Calculated properties

ωB97X-D3(BJ) run on gaseous Ta(SiH3)F4, name: tetrafluoro(silyl)tantalum finished: Ta-Si distance = 2.619 Å, shortest Ta-F distance (center to ligand) = 1.856 Å, longest Ta-F distance (center to ligand) = 1.878 Å, smallest F-Ta-F angle = 92 degrees, largest F-Ta-F angle = 170 degrees, smallest F-Ta-Si angle = 83 degrees
ωB97X-D3(BJ) run on gas-phase silylation reaction TaCl5 + Si2Cl6 → Ta(SiCl3)Cl4 + SiCl4 finished: Ta-Si distance (new bond in the first product) = 2.56 Å, Ta-Si Mayer bond order (new bond in the first product) = 0.85, Hirshfeld charge on the Ta in the first product = 0.47 e, Si-Cl distance (new bond in the second product) = 2.02 Å, Si-Cl Mayer bond order (new bond in the second product) = 1.25, Hirshfeld charge on the Si in the second product = 0.34 e